Task: estimate the r²SCAN result for Cr3 Ta13 in Amm2, #38.
Answer: lattice constant a 6.455 Å, lattice constant b 9.023 Å and lattice constant c 9.264 Å

Task: estimate the r²SCAN result for a Li atom occupying a Ce lattice site in Ce1 Fe2 P2 in I4/mmm, #139 (sublattice concentration 1/5).
Answer: lattice constant a 3.781 Å, lattice constant c 10.07 Å, mean distance from the doped site to its 16 nearest neighbours 3.084 Å and change in volume per atom -1.918 %

Task: estimate the r²SCAN result for Na substituting for Zr (7-fold site) in Zr5InPb3 in P63/mcm (1 in 20).
Answer: lattice constant a 8.901 Å, lattice constant c 6.035 Å, mean distance from the doped site to its 7 nearest neighbours 3.032 Å and change in volume per atom 0.460 %

Task: estimate the PBEsol result for Fe5WSi4 in P4/mmm.
Answer: lattice constant a 2.717 Å, lattice constant c 14.46 Å, density 8.952 g/cm³, mean distance to the nearest neighbour 2.362 Å and shortest distance between two atoms 2.316 Å

Task: estimate the r²SCAN result for Y2RuAgC in P4/mmm.
Answer: lattice constant a 4.989 Å and lattice constant c 3.873 Å

Task: estimate the r²SCAN result for C6 Mo1 Si2 W3 in P3m1, #156.
Answer: lattice constant a 3.112 Å and lattice constant c 17.07 Å

Q: What does HSE06 give for a S atom occupying an O lattice site (3-fold site) in strontium stannate in Imma, #74 (16.7% S doping)?
A: The lattice constant a is 5.729 Å, the lattice constant b is 8.910 Å, the lattice constant c is 5.806 Å, the mean distance from the doped site to its 2 nearest neighbours is 2.479 Å and the change in volume per atom is 12.28 %.

Task: estimate the r2SCAN+D3(BJ) result for Pt1 S2 Sn1 Te2 in Pm, #6.
Answer: lattice constant a 5.801 Å, lattice constant b 3.848 Å and lattice constant c 6.585 Å

Q: What does r²SCAN give for Ta substituting for Zr (site 1 of 2) in Zr3In in I4/mmm (1 in 27)?
A: The lattice constant a is 4.361 Å, the lattice constant c is 9.410 Å, the mean distance from the doped site to its 12 nearest neighbours is 3.132 Å and the change in volume per atom is -0.723 %.

Task: estimate the r²SCAN result for a Na atom occupying a Li lattice site in Li1 O2 Rb1 Zn1 in I-4m2, #119 (sublattice concentration 1/5).
Answer: lattice constant a 3.535 Å, lattice constant c 11.52 Å, mean distance from the doped site to its 4 nearest neighbours 2.147 Å and change in volume per atom 2.858 %

Task: estimate the r²SCAN result for an Au atom occupying a Pd lattice site (12-fold site) in Al1 Hf1 Pd5 in P4/mmm, #123 (sublattice concentration 1/20).
Answer: lattice constant a 4.024 Å, lattice constant c 6.911 Å, mean distance from the doped site to its 12 nearest neighbours 2.838 Å and change in volume per atom 0.591 %

Q: What does r²SCAN give for a S atom occupying an As lattice site in As1 B4 P2 Sb1 in P-4m2, #115 (sublattice concentration 1/8)?
A: The lattice constant a is 3.364 Å, the lattice constant c is 9.578 Å, the mean distance from the doped site to its 4 nearest neighbours is 2.033 Å and the change in volume per atom is -0.520 %.

Task: estimate the PBEsol result for a Cu atom occupying a Co lattice site in Co2 Cr1 Ir1 in Cmcm, #63 (sublattice concentration 1/16).
Answer: lattice constant a 5.101 Å, lattice constant b 8.790 Å, lattice constant c 4.028 Å, mean distance from the doped site to its 12 nearest neighbours 2.533 Å and change in volume per atom 0.484 %

Q: What does r²SCAN give for Ge substituting for B in Mg3BN3 in P63/mmc (16.7% Ge)?
A: The lattice constant a is 3.543 Å, the lattice constant c is 16.25 Å, the mean distance from the doped site to its 2 nearest neighbours is 1.764 Å and the change in volume per atom is 2.087 %.

Task: estimate the PBEsol result for a (11-20) film of Y2PtAs2 (about 8 Å thick (on the ordered crystal's own axes)).
Answer: lattice constant a 7.350 Å, lattice constant b 13.67 Å, mean distance to the nearest neighbour 2.679 Å and height between the outermost atoms 6.844 Å

Q: What does r²SCAN give for N3 Ti4 in I4/mmm, #139?
A: The lattice constant a is 4.208 Å, the lattice constant c is 8.498 Å, the density is 5.153 g/cm³, the mean distance to the nearest neighbour is 2.060 Å and the shortest distance between two atoms is 1.998 Å.

Q: What does r²SCAN give for a Mo atom occupying a Nb lattice site in Nb1 Pt1 Ru2 in P4/mmm, #123 (sublattice concentration 1/8)?
A: The lattice constant a is 3.917 Å, the lattice constant c is 3.835 Å, the mean distance from the doped site to its 12 nearest neighbours is 2.724 Å and the change in volume per atom is -0.382 %.

Q: What does r²SCAN give for a Ni atom occupying a Ru lattice site in Ge2 La1 Mg1 Ru2 in P4mm, #99 (sublattice concentration 1/8)?
A: The lattice constant a is 4.256 Å, the lattice constant c is 6.545 Å, the mean distance from the doped site to its 4 nearest neighbours is 2.464 Å and the change in volume per atom is -1.005 %.

Q: What does HSE06 give for a Ge atom occupying a Bi lattice site (site 1 of 2) in Bi2 O5 Sr2 in Pnma, #62 (sublattice concentration 1/8)?
A: The lattice constant a is 14.47 Å, the lattice constant b is 6.147 Å, the lattice constant c is 7.657 Å, the mean distance from the doped site to its 3 nearest neighbours is 1.775 Å and the change in volume per atom is -1.252 %.

Task: estimate the r²SCAN result for a Co atom occupying an As lattice site in As1 Cu3 Se4 in I-42m, #121 (sublattice concentration 1/4).
Answer: lattice constant a 5.524 Å, lattice constant c 11.05 Å, mean distance from the doped site to its 4 nearest neighbours 2.330 Å and change in volume per atom -1.623 %

Q: What does HSE06 give for Al1 Li1 O6 Si2 in C222, #21?
A: The lattice constant a is 5.239 Å, the lattice constant b is 9.079 Å and the lattice constant c is 5.475 Å.

Q: What does r²SCAN give for a Se atom occupying a Cl lattice site in Cl1 F3 Sn2 in P213, #198 (sublattice concentration 1/4)?
A: The lattice constant a is 7.807 Å, the mean distance from the doped site to its 15 nearest neighbours is 3.259 Å and the change in volume per atom is -0.802 %.

Q: What does PBEsol give for uranium antimonide in Pm-3m, #221?
A: The lattice constant a is 3.666 Å.

Q: What does r²SCAN give for Tl substituting for In in Sr3InCrO6 in R-3c (1 in 4) (remark: not the ground state)?
A: The lattice constant a is 9.688 Å, the lattice constant c is 11.24 Å, the mean distance from the doped site to its 6 nearest neighbours is 2.295 Å and the change in volume per atom is 0.655 %.

Task: estimate the r²SCAN result for As1 Hg1 In1 Se1 in R3m, #160.
Answer: lattice constant a 4.335 Å and lattice constant c 21.39 Å

Q: What does r²SCAN give for La2 Mg1 O6 V1 in R-3, #148?
A: The lattice constant a is 5.572 Å and the lattice constant c is 13.26 Å.

Q: What does r²SCAN give for Bi2 O6 Sn1 Sr1 in R3, #146?
A: The lattice constant a is 6.001 Å and the lattice constant c is 15.04 Å.

Q: What does r²SCAN give for Rh substituting for W in WP2 in C2/m (1 in 12)?
A: The lattice constant a is 8.473 Å, the lattice constant b is 3.215 Å, the lattice constant c is 7.450 Å, the mean distance from the doped site to its 11 nearest neighbours is 2.749 Å and the change in volume per atom is 0.352 %.

Q: What does r²SCAN give for Ga2 In3 P5 in I-4m2, #119?
A: The lattice constant a is 4.037 Å and the lattice constant c is 28.76 Å.

Task: estimate the PBEsol result for Al4 Co1 Mn1 Ni2 in P4/mmm, #123.
Answer: lattice constant a 2.872 Å, lattice constant c 5.654 Å, density 6.038 g/cm³, mean distance to the nearest neighbour 2.463 Å, mean distance from Mn to its 12 nearest neighbours 2.585 Å and mean distance from Co to its 12 nearest neighbours 2.585 Å

Q: What does PBEsol give for Cu2TeS in P21?
A: The lattice constant a is 4.007 Å, the lattice constant b is 7.926 Å, the lattice constant c is 5.344 Å, the density is 6.050 g/cm³, the mean distance to the nearest neighbour is 2.310 Å and the mean distance from Te to its 4 nearest neighbours is 2.548 Å.

Q: What does r²SCAN give for Ta2 Ti1 in I4/mmm, #139?
A: The lattice constant a is 3.323 Å and the lattice constant c is 9.634 Å.